Relaxed structures from a DFT study of an adlayer of atomic C on Al-terminated D023-ZrAl3(110)

They can include metastable forms and reference structures, such as a clean host or a free molecule. Learned potentials proposed many of the starting structures, and made any amorphous part.

A slab (Al66CZr18), relaxed in rev-vdW-DF2 with the first 48 atoms held:
85
Lattice="12.1265 0 0 -0.2084 12.1247 0 0 0 22.5" pbc="T T F"
Al 6.063 0 6
Al 0.993 1.01 6
Al 8.05 2.021 6
Al 2.979 3.031 6
Al 10.036 4.042 6
Al 4.966 5.052 6
Al -0.104 6.062 6
Al 6.952 7.073 6
Al 1.882 8.083 6
Al 8.938 9.094 6
Al 3.869 10.104 6
Al 10.925 11.114 6
Al 3.529 0.505 7.417
Zr 10.662 1.439 7.417
Zr 5.437 2.602 7.417
Al 0.444 3.537 7.417
Al 7.502 4.546 7.417
Zr 2.508 5.481 7.417
Zr 9.41 6.644 7.417
Al 4.416 7.579 7.417
Al 11.474 8.588 7.417
Zr 6.481 9.523 7.417
Zr 1.256 10.685 7.417
Al 8.389 11.62 7.417
Al 6.063 0 8.834
Al 0.993 1.01 8.834
Al 8.05 2.021 8.834
Al 2.979 3.031 8.834
Al 10.036 4.042 8.834
Al 4.966 5.052 8.834
Al -0.104 6.062 8.834
Al 6.952 7.073 8.834
Al 1.882 8.083 8.834
Al 8.938 9.094 8.834
Al 3.869 10.104 8.834
Al 10.925 11.114 8.834
Zr 3.451 0.581 10.25
Al 10.584 1.516 10.25
Al 5.515 2.525 10.25
Zr 0.522 3.46 10.25
Zr 7.423 4.623 10.25
Al 2.43 5.558 10.25
Al 9.488 6.567 10.25
Zr 4.495 7.502 10.25
Zr 11.396 8.665 10.25
Al 6.403 9.599 10.25
Al 1.334 10.608 10.25
Zr 8.467 11.543 10.25
Al 8.091 2.007 11.582
Al 10.036 4.042 11.601
Al 11.981 6.076 11.582
Al 1.868 8.124 11.582
Al 3.869 10.104 11.601
Al 5.869 12.084 11.582
Al 0.996 1.013 11.708
Al 2.938 2.99 11.717
Al 5.007 5.094 11.717
Al 6.95 7.07 11.708
Al 8.955 9.11 11.722
Al 10.908 11.098 11.721
Zr 5.526 2.515 13.033
Zr 2.42 5.568 13.033
Zr 10.666 1.449 13.056
C 3.973 4.042 13.088
Zr 9.406 6.634 13.056
Zr 6.472 9.519 13.056
Zr 1.265 10.689 13.056
Al 3.488 0.534 13.413
Al 0.474 3.497 13.412
Al 7.472 4.586 13.413
Al 4.457 7.55 13.413
Al 11.411 8.65 13.407
Al 8.452 11.558 13.407
Al 8.103 2.004 14.276
Al 10.036 4.042 14.264
Al 11.969 6.079 14.276
Al 1.865 8.136 14.276
Al 3.869 10.104 14.264
Al 5.872 12.071 14.276
Al 1.003 1.021 14.477
Al 6.942 7.062 14.477
Al 8.953 9.108 14.542
Al 10.91 11.1 14.542
Al 3.011 3.064 14.648
Al 4.934 5.02 14.648

A slab (Al66CZr18), relaxed in rev-vdW-DF2 with the first 48 atoms held:
85
Lattice="12.1265 0 0 -0.2084 12.1247 0 0 0 22.5" pbc="T T F"
Al 6.063 0 6
Al 0.993 1.01 6
Al 8.05 2.021 6
Al 2.979 3.031 6
Al 10.036 4.042 6
Al 4.966 5.052 6
Al -0.104 6.062 6
Al 6.952 7.073 6
Al 1.882 8.083 6
Al 8.938 9.094 6
Al 3.869 10.104 6
Al 10.925 11.114 6
Al 3.529 0.505 7.417
Zr 10.662 1.439 7.417
Zr 5.437 2.602 7.417
Al 0.444 3.537 7.417
Al 7.502 4.546 7.417
Zr 2.508 5.481 7.417
Zr 9.41 6.644 7.417
Al 4.416 7.579 7.417
Al 11.474 8.588 7.417
Zr 6.481 9.523 7.417
Zr 1.256 10.685 7.417
Al 8.389 11.62 7.417
Al 6.063 0 8.834
Al 0.993 1.01 8.834
Al 8.05 2.021 8.834
Al 2.979 3.031 8.834
Al 10.036 4.042 8.834
Al 4.966 5.052 8.834
Al -0.104 6.062 8.834
Al 6.952 7.073 8.834
Al 1.882 8.083 8.834
Al 8.938 9.094 8.834
Al 3.869 10.104 8.834
Al 10.925 11.114 8.834
Zr 3.451 0.581 10.25
Al 10.584 1.516 10.25
Al 5.515 2.525 10.25
Zr 0.522 3.46 10.25
Zr 7.423 4.623 10.25
Al 2.43 5.558 10.25
Al 9.488 6.567 10.25
Zr 4.495 7.502 10.25
Zr 11.396 8.665 10.25
Al 6.403 9.599 10.25
Al 1.334 10.608 10.25
Zr 8.467 11.543 10.25
Al 8.05 2.021 11.578
Al 10.016 4.056 11.591
Al 12.007 6.082 11.591
Al 1.882 8.083 11.578
Al 3.884 10.085 11.591
Al 5.874 12.11 11.591
Al 1.011 1.028 11.71
Al 2.962 3.014 11.71
Al 4.957 5.042 11.725
Al 6.911 7.031 11.721
Al 8.98 9.135 11.721
Al 10.934 11.124 11.725
Zr 10.661 1.5 13.029
Zr 5.438 2.542 13.03
Zr 2.448 5.481 13.029
Zr 1.317 10.685 13.03
Al 7.4 4.553 13.326
Zr 9.287 6.764 13.254
Al 4.425 7.477 13.326
Al 11.466 8.689 13.326
Zr 6.604 9.402 13.254
Al 8.491 11.613 13.326
Al 3.496 0.537 13.426
Al 0.477 3.505 13.426
Al 8.05 2.021 14.243
Al 1.882 8.083 14.243
Al 10.006 4.068 14.253
Al 11.995 6.092 14.253
Al 3.895 10.074 14.253
Al 5.885 12.098 14.253
Al 1.025 1.042 14.523
Al 2.948 2.999 14.523
Al 4.846 4.93 14.551
C 7.946 8.083 14.627
Al 11.045 11.237 14.551
Al 6.636 6.751 14.71
Al 9.255 9.415 14.71

A slab (Al66C3Zr18), relaxed in rev-vdW-DF2 with the first 48 atoms held:
87
Lattice="12.1265 0 0 -0.2084 12.1247 0 0 0 22.5" pbc="T T F"
Al 6.063 0 6
Al 0.993 1.01 6
Al 8.05 2.021 6
Al 2.979 3.031 6
Al 10.036 4.042 6
Al 4.966 5.052 6
Al -0.104 6.062 6
Al 6.952 7.073 6
Al 1.882 8.083 6
Al 8.938 9.094 6
Al 3.869 10.104 6
Al 10.925 11.114 6
Al 3.529 0.505 7.417
Zr 10.662 1.439 7.417
Zr 5.437 2.602 7.417
Al 0.444 3.537 7.417
Al 7.502 4.546 7.417
Zr 2.508 5.481 7.417
Zr 9.41 6.644 7.417
Al 4.416 7.579 7.417
Al 11.474 8.588 7.417
Zr 6.481 9.523 7.417
Zr 1.256 10.685 7.417
Al 8.389 11.62 7.417
Al 6.063 0 8.834
Al 0.993 1.01 8.834
Al 8.05 2.021 8.834
Al 2.979 3.031 8.834
Al 10.036 4.042 8.834
Al 4.966 5.052 8.834
Al -0.104 6.062 8.834
Al 6.952 7.073 8.834
Al 1.882 8.083 8.834
Al 8.938 9.094 8.834
Al 3.869 10.104 8.834
Al 10.925 11.114 8.834
Zr 3.451 0.581 10.25
Al 10.584 1.516 10.25
Al 5.515 2.525 10.25
Zr 0.522 3.46 10.25
Zr 7.423 4.623 10.25
Al 2.43 5.558 10.25
Al 9.488 6.567 10.25
Zr 4.495 7.502 10.25
Zr 11.396 8.665 10.25
Al 6.403 9.599 10.25
Al 1.334 10.608 10.25
Zr 8.467 11.543 10.25
Al 8.05 2.02 11.573
Al 9.995 4.095 11.612
Al 11.968 6.103 11.612
Al 1.883 8.083 11.573
Al 3.923 10.064 11.613
Al 5.896 12.071 11.613
Al 1.02 1.038 11.722
Al 2.952 3.004 11.721
Al 4.992 5.079 11.702
Al 6.921 7.041 11.71
Al 8.97 9.126 11.711
Al 10.899 11.088 11.702
Zr 10.592 1.557 13.043
Zr 5.506 2.485 13.044
Zr 2.39 5.549 13.043
Zr 1.374 10.618 13.043
C 3.99 4.058 13.102
C 11.902 12.107 13.101
Al 7.495 4.519 13.266
Zr 9.272 6.779 13.276
Al 4.389 7.572 13.267
Al 11.501 8.594 13.266
Zr 6.618 9.388 13.276
Al 8.396 11.647 13.267
Al 3.53 0.503 13.441
Al 0.443 3.537 13.44
Al 10.01 4.108 14.335
Al 11.955 6.086 14.335
Al 3.934 10.079 14.337
Al 5.881 12.059 14.337
Al 8.049 2.022 14.35
Al 1.881 8.083 14.351
Al 0.991 1.008 14.64
Al 2.982 3.033 14.64
Al 6.62 6.732 14.56
C 7.944 8.084 14.649
Al 9.272 9.431 14.561
Al 4.806 4.897 14.817
Al 11.076 11.277 14.817

A slab (Al66C3Zr18), relaxed in rev-vdW-DF2 with the first 48 atoms held:
87
Lattice="12.1265 0 0 -0.2084 12.1247 0 0 0 22.5" pbc="T T F"
Al 6.063 0 6
Al 0.993 1.01 6
Al 8.05 2.021 6
Al 2.979 3.031 6
Al 10.036 4.042 6
Al 4.966 5.052 6
Al -0.104 6.062 6
Al 6.952 7.073 6
Al 1.882 8.083 6
Al 8.938 9.094 6
Al 3.869 10.104 6
Al 10.925 11.114 6
Al 3.529 0.505 7.417
Zr 10.662 1.439 7.417
Zr 5.437 2.602 7.417
Al 0.444 3.537 7.417
Al 7.502 4.546 7.417
Zr 2.508 5.481 7.417
Zr 9.41 6.644 7.417
Al 4.416 7.579 7.417
Al 11.474 8.588 7.417
Zr 6.481 9.523 7.417
Zr 1.256 10.685 7.417
Al 8.389 11.62 7.417
Al 6.063 0 8.834
Al 0.993 1.01 8.834
Al 8.05 2.021 8.834
Al 2.979 3.031 8.834
Al 10.036 4.042 8.834
Al 4.966 5.052 8.834
Al -0.104 6.062 8.834
Al 6.952 7.073 8.834
Al 1.882 8.083 8.834
Al 8.938 9.094 8.834
Al 3.869 10.104 8.834
Al 10.925 11.114 8.834
Zr 3.451 0.581 10.25
Al 10.584 1.516 10.25
Al 5.515 2.525 10.25
Zr 0.522 3.46 10.25
Zr 7.423 4.623 10.25
Al 2.43 5.558 10.25
Al 9.488 6.567 10.25
Zr 4.495 7.502 10.25
Zr 11.396 8.665 10.25
Al 6.403 9.599 10.25
Al 1.334 10.608 10.25
Zr 8.467 11.543 10.25
Al 8.059 1.962 11.569
Al 10.139 4.083 11.632
Al -0.07 6.085 11.598
Al 1.875 8.091 11.583
Al 3.894 10.075 11.615
Al 5.848 12.11 11.605
Al 0.99 1.038 11.716
Al 2.942 2.997 11.687
Al 4.948 5.049 11.658
Al 8.956 9.1 11.749
Al 10.918 11.127 11.735
Al 6.906 7.01 11.826
Al 7.797 4.264 12.967
Zr 1.304 10.719 13.021
Zr 10.63 1.532 13.097
Zr 5.425 2.664 13.099
Zr 2.581 5.448 13.139
Zr 9.503 6.645 13.064
Al 4.319 7.665 13.193
Zr 6.519 9.438 13.182
Al 11.499 8.682 13.334
Al 3.474 0.601 13.352
Al 0.52 3.518 13.402
Al 8.486 11.565 13.379
C 6.151 7.337 13.882
C 4.369 4.411 14.208
Al 8.049 1.891 14.323
Al -0.055 6.075 14.268
Al 1.893 8.124 14.28
Al 3.834 10.226 14.306
Al 5.855 12.115 14.283
Al 1.006 1.049 14.548
Al 6.021 5.417 14.473
Al 2.971 2.992 14.552
Al 9.93 4.198 14.588
C 8.196 5.389 14.613
Al 11 11.178 14.551
Al 9.206 9.255 14.66
Al 7.691 7.283 15.169

A slab (Al66C3Zr18), relaxed in rev-vdW-DF2 with the first 48 atoms held:
87
Lattice="12.1265 0 0 -0.2084 12.1247 0 0 0 22.5" pbc="T T F"
Al 6.063 0 6
Al 0.993 1.01 6
Al 8.05 2.021 6
Al 2.979 3.031 6
Al 10.036 4.042 6
Al 4.966 5.052 6
Al -0.104 6.062 6
Al 6.952 7.073 6
Al 1.882 8.083 6
Al 8.938 9.094 6
Al 3.869 10.104 6
Al 10.925 11.114 6
Al 3.529 0.505 7.417
Zr 10.662 1.439 7.417
Zr 5.437 2.602 7.417
Al 0.444 3.537 7.417
Al 7.502 4.546 7.417
Zr 2.508 5.481 7.417
Zr 9.41 6.644 7.417
Al 4.416 7.579 7.417
Al 11.474 8.588 7.417
Zr 6.481 9.523 7.417
Zr 1.256 10.685 7.417
Al 8.389 11.62 7.417
Al 6.063 0 8.834
Al 0.993 1.01 8.834
Al 8.05 2.021 8.834
Al 2.979 3.031 8.834
Al 10.036 4.042 8.834
Al 4.966 5.052 8.834
Al -0.104 6.062 8.834
Al 6.952 7.073 8.834
Al 1.882 8.083 8.834
Al 8.938 9.094 8.834
Al 3.869 10.104 8.834
Al 10.925 11.114 8.834
Zr 3.451 0.581 10.25
Al 10.584 1.516 10.25
Al 5.515 2.525 10.25
Zr 0.522 3.46 10.25
Zr 7.423 4.623 10.25
Al 2.43 5.558 10.25
Al 9.488 6.567 10.25
Zr 4.495 7.502 10.25
Zr 11.396 8.665 10.25
Al 6.403 9.599 10.25
Al 1.334 10.608 10.25
Zr 8.467 11.543 10.25
Al 8.042 2.044 11.587
Al 10.086 4.054 11.605
Al 4.946 5.04 11.589
Al -0.063 6.04 11.57
Al 1.875 8.091 11.585
Al 3.887 10.087 11.615
Al 5.841 12.116 11.618
Al 0.975 1.025 11.72
Al 2.936 2.982 11.706
Al 10.902 11.113 11.722
Al 8.938 9.096 11.762
Al 6.91 6.99 11.855
Zr 9.561 6.612 13.042
Zr 1.273 10.695 13.01
Zr 10.586 1.491 13.075
Al 7.602 4.409 13.118
Zr 5.33 2.74 13.219
Zr 2.624 5.383 13.197
Al 4.284 7.684 13.166
Zr 6.49 9.407 13.206
Al 3.439 0.564 13.333
Al 0.453 3.506 13.357
Al 11.472 8.694 13.367
Al 8.447 11.532 13.391
C 6.081 7.275 13.927
Al 0.021 6.098 14.222
Al 8.008 1.888 14.295
Al 1.885 8.129 14.283
Al 3.811 10.2 14.31
Al 5.822 12.104 14.294
Al 5.496 5.436 14.353
Al 10.025 4.064 14.483
Al 10.943 11.137 14.544
Al 0.921 0.98 14.554
C 4.047 4.234 14.555
C 8.569 5.41 14.606
Al 2.765 2.828 14.684
Al 9.13 9.198 14.672
Al 7.659 7.093 15.111

A slab (Al66C6Zr18), relaxed in rev-vdW-DF2 with the first 48 atoms held:
90
Lattice="12.1265 0 0 -0.2084 12.1247 0 0 0 22.5" pbc="T T F"
Al 6.063 0 6
Al 0.993 1.01 6
Al 8.05 2.021 6
Al 2.979 3.031 6
Al 10.036 4.042 6
Al 4.966 5.052 6
Al -0.104 6.062 6
Al 6.952 7.073 6
Al 1.882 8.083 6
Al 8.938 9.094 6
Al 3.869 10.104 6
Al 10.925 11.114 6
Al 3.529 0.505 7.417
Zr 10.662 1.439 7.417
Zr 5.437 2.602 7.417
Al 0.444 3.537 7.417
Al 7.502 4.546 7.417
Zr 2.508 5.481 7.417
Zr 9.41 6.644 7.417
Al 4.416 7.579 7.417
Al 11.474 8.588 7.417
Zr 6.481 9.523 7.417
Zr 1.256 10.685 7.417
Al 8.389 11.62 7.417
Al 6.063 0 8.834
Al 0.993 1.01 8.834
Al 8.05 2.021 8.834
Al 2.979 3.031 8.834
Al 10.036 4.042 8.834
Al 4.966 5.052 8.834
Al -0.104 6.062 8.834
Al 6.952 7.073 8.834
Al 1.882 8.083 8.834
Al 8.938 9.094 8.834
Al 3.869 10.104 8.834
Al 10.925 11.114 8.834
Zr 3.451 0.581 10.25
Al 10.584 1.516 10.25
Al 5.515 2.525 10.25
Zr 0.522 3.46 10.25
Zr 7.423 4.623 10.25
Al 2.43 5.558 10.25
Al 9.488 6.567 10.25
Zr 4.495 7.502 10.25
Zr 11.396 8.665 10.25
Al 6.403 9.599 10.25
Al 1.334 10.608 10.25
Zr 8.467 11.543 10.25
Al 3.005 3.014 11.536
Al -0.084 6.089 11.518
Al 8.017 2.038 11.627
Al 9.955 4.018 11.584
Al 5.011 5.022 11.639
Al 6.978 7.065 11.648
Al 3.877 10.081 11.593
Al 5.852 12.117 11.632
Al 8.948 9.139 11.689
Al 10.968 11.187 11.737
Al 1.905 7.998 11.818
Al 1.091 1.086 11.923
Al 4.578 7.335 13.024
Zr 10.7 1.596 13.09
Al 7.397 4.527 13.135
Zr 2.659 5.267 13.143
Zr 1.339 10.517 13.058
Zr 5.261 2.635 13.158
Al 11.298 8.797 13.204
Al 3.523 0.436 13.256
Zr 6.595 9.399 13.29
Al 8.475 11.629 13.254
Al 12.017 4.195 13.41
Zr 9.285 6.756 13.352
C 0.675 2.393 13.669
C 1.064 8.435 13.844
Al 6.159 0.06 14.319
Al 7.99 1.966 14.298
Al 0.392 6.605 14.45
Al 4.093 10.358 14.42
Al 2.519 2.564 14.522
C 3.779 3.955 14.473
Al 9.609 4.082 14.507
C 10.892 5.538 14.476
Al 5.266 5.123 14.625
Al 10.858 11.21 14.564
Al 0.955 0.658 14.748
C 7.833 7.983 14.666
C 4.648 8.514 14.697
Al 9.158 9.357 14.727
Al 2.74 7.796 14.754
Al 6.154 7.376 15.385

A slab (Al66C6Zr18), relaxed in rev-vdW-DF2 with the first 48 atoms held:
90
Lattice="12.1265 0 0 -0.2084 12.1247 0 0 0 22.5" pbc="T T F"
Al 6.063 0 6
Al 0.993 1.01 6
Al 8.05 2.021 6
Al 2.979 3.031 6
Al 10.036 4.042 6
Al 4.966 5.052 6
Al -0.104 6.062 6
Al 6.952 7.073 6
Al 1.882 8.083 6
Al 8.938 9.094 6
Al 3.869 10.104 6
Al 10.925 11.114 6
Al 3.529 0.505 7.417
Zr 10.662 1.439 7.417
Zr 5.437 2.602 7.417
Al 0.444 3.537 7.417
Al 7.502 4.546 7.417
Zr 2.508 5.481 7.417
Zr 9.41 6.644 7.417
Al 4.416 7.579 7.417
Al 11.474 8.588 7.417
Zr 6.481 9.523 7.417
Zr 1.256 10.685 7.417
Al 8.389 11.62 7.417
Al 6.063 0 8.834
Al 0.993 1.01 8.834
Al 8.05 2.021 8.834
Al 2.979 3.031 8.834
Al 10.036 4.042 8.834
Al 4.966 5.052 8.834
Al -0.104 6.062 8.834
Al 6.952 7.073 8.834
Al 1.882 8.083 8.834
Al 8.938 9.094 8.834
Al 3.869 10.104 8.834
Al 10.925 11.114 8.834
Zr 3.451 0.581 10.25
Al 10.584 1.516 10.25
Al 5.515 2.525 10.25
Zr 0.522 3.46 10.25
Zr 7.423 4.623 10.25
Al 2.43 5.558 10.25
Al 9.488 6.567 10.25
Zr 4.495 7.502 10.25
Zr 11.396 8.665 10.25
Al 6.403 9.599 10.25
Al 1.334 10.608 10.25
Zr 8.467 11.543 10.25
Al 9.89 3.907 11.451
Al 0.045 6.104 11.522
Al 5.964 0.058 11.634
Al 7.976 1.928 11.642
Al 1.943 8.108 11.627
Al 3.847 10.145 11.617
Al 10.962 11.099 11.646
Al 1.042 1.051 11.692
Al 3.02 3.063 11.69
Al 5.041 5.085 11.675
Al 6.951 7.084 11.75
Al 9.037 9.074 11.792
C 11.393 4.548 12.557
Zr 9.602 6.446 13.005
Al 8.613 11.509 13.03
Zr 6.46 9.726 13.076
Al 3.429 0.598 13.169
Zr 5.44 2.673 13.194
C 8.063 8.041 13.187
Al 11.689 8.416 13.198
Zr 1.151 10.761 13.219
Zr 10.822 1.332 13.317
Al 0.822 3.459 13.287
Al 4.57 7.651 13.311
Zr 2.979 5.332 13.517
Al 7.988 3.988 13.56
Al 3.749 10.169 14.327
C 9.341 2.591 14.38
Al 0.182 5.999 14.366
Al 2.08 8.079 14.366
Al 5.674 0.012 14.49
Al 7.867 1.359 14.507
Al 10.489 4.148 14.501
Al 5.807 5.273 14.498
Al 10.661 10.554 14.566
C 7.337 11.408 14.578
C 11.874 12.008 14.577
Al 1.252 1.226 14.789
C 4.272 4.141 14.753
Al 7.113 7.52 14.874
Al 3.294 2.571 15.133
Al 8.266 9.902 15.49

A slab (Al66C6Zr18), relaxed in rev-vdW-DF2 with the first 48 atoms held:
90
Lattice="12.1265 0 0 -0.2084 12.1247 0 0 0 22.5" pbc="T T F"
Al 6.063 0 6
Al 0.993 1.01 6
Al 8.05 2.021 6
Al 2.979 3.031 6
Al 10.036 4.042 6
Al 4.966 5.052 6
Al -0.104 6.062 6
Al 6.952 7.073 6
Al 1.882 8.083 6
Al 8.938 9.094 6
Al 3.869 10.104 6
Al 10.925 11.114 6
Al 3.529 0.505 7.417
Zr 10.662 1.439 7.417
Zr 5.437 2.602 7.417
Al 0.444 3.537 7.417
Al 7.502 4.546 7.417
Zr 2.508 5.481 7.417
Zr 9.41 6.644 7.417
Al 4.416 7.579 7.417
Al 11.474 8.588 7.417
Zr 6.481 9.523 7.417
Zr 1.256 10.685 7.417
Al 8.389 11.62 7.417
Al 6.063 0 8.834
Al 0.993 1.01 8.834
Al 8.05 2.021 8.834
Al 2.979 3.031 8.834
Al 10.036 4.042 8.834
Al 4.966 5.052 8.834
Al -0.104 6.062 8.834
Al 6.952 7.073 8.834
Al 1.882 8.083 8.834
Al 8.938 9.094 8.834
Al 3.869 10.104 8.834
Al 10.925 11.114 8.834
Zr 3.451 0.581 10.25
Al 10.584 1.516 10.25
Al 5.515 2.525 10.25
Zr 0.522 3.46 10.25
Zr 7.423 4.623 10.25
Al 2.43 5.558 10.25
Al 9.488 6.567 10.25
Zr 4.495 7.502 10.25
Zr 11.396 8.665 10.25
Al 6.403 9.599 10.25
Al 1.334 10.608 10.25
Zr 8.467 11.543 10.25
Al 12.001 6.032 11.487
Al 1.931 8.155 11.481
Al 7.98 2.013 11.647
Al 10.037 3.977 11.614
Al 3.967 10.119 11.626
Al 5.874 12.1 11.602
Al 1.016 0.998 11.74
Al 2.909 3.069 11.668
Al 4.92 5.138 11.75
Al 6.98 7.048 11.725
Al 8.978 9.021 11.707
Al 10.862 11.039 11.719
Zr 5.306 2.556 13.097
Al 0.499 3.4 13.113
C 3.732 4.204 13.089
Zr 9.657 6.41 13.131
Zr 6.563 9.482 13.091
Zr 1.423 10.522 13.097
C 11.871 12.063 13.061
Zr 10.486 1.528 13.166
Zr 2.117 5.905 13.241
Al 4.5 7.612 13.201
Al 7.296 4.49 13.3
Al 11.772 8.418 13.396
Al 8.405 11.549 13.39
Al 3.461 0.491 13.486
C 11.86 6.442 13.48
C 1.834 8.274 13.496
C 10.723 3.775 13.594
Al 5.849 12.062 14.29
Al 9.07 9.09 14.438
Al 4.071 10.085 14.429
Al 7.828 1.881 14.478
Al 0.942 0.895 14.617
Al 2.795 3.197 14.636
Al 4.721 5.174 14.63
C 8.352 5.553 14.643
Al 11.003 11.057 14.634
Al 7.054 7.018 14.656
Al 11.763 5.065 14.915
Al 9.395 3.935 15.116
Al 2.676 8.05 15.289

A slab (Al66C6Zr18), relaxed in rev-vdW-DF2 with the first 48 atoms held:
90
Lattice="12.1265 0 0 -0.2084 12.1247 0 0 0 22.5" pbc="T T F"
Al 6.063 0 6
Al 0.993 1.01 6
Al 8.05 2.021 6
Al 2.979 3.031 6
Al 10.036 4.042 6
Al 4.966 5.052 6
Al -0.104 6.062 6
Al 6.952 7.073 6
Al 1.882 8.083 6
Al 8.938 9.094 6
Al 3.869 10.104 6
Al 10.925 11.114 6
Al 3.529 0.505 7.417
Zr 10.662 1.439 7.417
Zr 5.437 2.602 7.417
Al 0.444 3.537 7.417
Al 7.502 4.546 7.417
Zr 2.508 5.481 7.417
Zr 9.41 6.644 7.417
Al 4.416 7.579 7.417
Al 11.474 8.588 7.417
Zr 6.481 9.523 7.417
Zr 1.256 10.685 7.417
Al 8.389 11.62 7.417
Al 6.063 0 8.834
Al 0.993 1.01 8.834
Al 8.05 2.021 8.834
Al 2.979 3.031 8.834
Al 10.036 4.042 8.834
Al 4.966 5.052 8.834
Al -0.104 6.062 8.834
Al 6.952 7.073 8.834
Al 1.882 8.083 8.834
Al 8.938 9.094 8.834
Al 3.869 10.104 8.834
Al 10.925 11.114 8.834
Zr 3.451 0.581 10.25
Al 10.584 1.516 10.25
Al 5.515 2.525 10.25
Zr 0.522 3.46 10.25
Zr 7.423 4.623 10.25
Al 2.43 5.558 10.25
Al 9.488 6.567 10.25
Zr 4.495 7.502 10.25
Zr 11.396 8.665 10.25
Al 6.403 9.599 10.25
Al 1.334 10.608 10.25
Zr 8.467 11.543 10.25
Al 1.887 8.093 11.525
Al 6.076 0 11.602
Al 8.103 1.929 11.603
Al -0.09 6.07 11.619
Al 3.921 10.15 11.61
Al 1.028 0.996 11.673
Al 2.969 2.998 11.658
Al 10.153 4.012 11.666
Al 4.882 5.027 11.698
Al 10.903 11.109 11.688
Al 8.91 9.039 11.754
Al 6.853 6.999 11.902
Zr 5.527 2.627 13.023
Al 7.831 4.262 12.977
Al 0.66 3.332 13.134
Zr 2.409 5.458 13.074
Zr 9.601 6.549 13.145
Zr 6.419 9.493 13.084
Al 3.539 0.676 13.188
Al 11.341 8.752 13.162
Zr 10.856 1.288 13.3
Zr 1.229 10.79 13.302
Al 8.453 11.536 13.27
Al 3.908 7.972 13.459
C 11.885 6.857 13.594
C 4.379 4.452 13.844
C 5.817 7.441 13.859
Al 6.151 0.078 14.288
Al 8.142 1.892 14.382
Al 5.894 5.519 14.358
C 2.512 9.228 14.408
Al 3.927 10.522 14.441
Al 3.123 3.096 14.546
C 7.979 5.463 14.601
Al 1.389 7.669 14.559
Al 8.971 9.21 14.563
C 0.081 0.045 14.66
Al 1.386 1.357 14.784
Al 11.944 5.243 14.768
Al 10.77 10.8 14.828
Al 7.471 7.357 15.029
Al 9.514 4.157 15.071

A slab (Al66C9Zr18), relaxed in rev-vdW-DF2 with the first 48 atoms held:
93
Lattice="12.1265 0 0 -0.2084 12.1247 0 0 0 22.5" pbc="T T F"
Al 6.063 0 6
Al 0.993 1.01 6
Al 8.05 2.021 6
Al 2.979 3.031 6
Al 10.036 4.042 6
Al 4.966 5.052 6
Al -0.104 6.062 6
Al 6.952 7.073 6
Al 1.882 8.083 6
Al 8.938 9.094 6
Al 3.869 10.104 6
Al 10.925 11.114 6
Al 3.529 0.505 7.417
Zr 10.662 1.439 7.417
Zr 5.437 2.602 7.417
Al 0.444 3.537 7.417
Al 7.502 4.546 7.417
Zr 2.508 5.481 7.417
Zr 9.41 6.644 7.417
Al 4.416 7.579 7.417
Al 11.474 8.588 7.417
Zr 6.481 9.523 7.417
Zr 1.256 10.685 7.417
Al 8.389 11.62 7.417
Al 6.063 0 8.834
Al 0.993 1.01 8.834
Al 8.05 2.021 8.834
Al 2.979 3.031 8.834
Al 10.036 4.042 8.834
Al 4.966 5.052 8.834
Al -0.104 6.062 8.834
Al 6.952 7.073 8.834
Al 1.882 8.083 8.834
Al 8.938 9.094 8.834
Al 3.869 10.104 8.834
Al 10.925 11.114 8.834
Zr 3.451 0.581 10.25
Al 10.584 1.516 10.25
Al 5.515 2.525 10.25
Zr 0.522 3.46 10.25
Zr 7.423 4.623 10.25
Al 2.43 5.558 10.25
Al 9.488 6.567 10.25
Zr 4.495 7.502 10.25
Zr 11.396 8.665 10.25
Al 6.403 9.599 10.25
Al 1.334 10.608 10.25
Zr 8.467 11.543 10.25
Al 10.061 4.042 11.432
Al -0.077 6.157 11.406
Al 3.951 10.142 11.514
Al 8.031 1.902 11.567
Al 2.02 8.225 11.584
Al 5.858 12.106 11.604
Al 2.928 3.031 11.745
Al 10.938 11.166 11.666
Al 4.832 5.053 11.811
Al 9.023 9.045 11.774
Al 1.011 1.019 11.94
Al 6.947 6.922 11.87
Al 7.867 4.196 12.838
Al 11.547 8.382 12.919
Zr 2.27 5.898 13.086
Zr 9.619 6.447 13.087
Zr 10.63 1.713 13.206
Zr 5.491 2.616 13.162
Al 0.02 4.2 13.155
Zr 1.289 10.52 13.193
Al 3.596 0.456 13.281
Zr 6.654 9.322 13.258
Al 8.659 11.451 13.392
C -0.104 6.314 13.47
Al 4.601 7.312 13.516
C 2.598 8.152 13.848
C 0.618 0.594 13.995
C 4.263 5.076 13.963
C 6.609 7.088 14.098
Al 3.904 9.831 14.138
Al 7.883 1.752 14.329
Al 5.917 11.928 14.283
Al 3.08 3.435 14.455
C 11.799 9.464 14.609
Al 11.175 11.378 14.592
C 7.24 3.638 14.66
Al 6.083 5.237 14.67
Al 9.674 9.238 14.703
C 11.284 3.444 14.862
Al 9.278 4.023 15.013
Al 0.914 7.85 15.03
Al 0.774 2.278 15.07
Al 11.436 5.612 15.339
C 9.491 5.956 15.289
Al 8.121 7.341 15.403
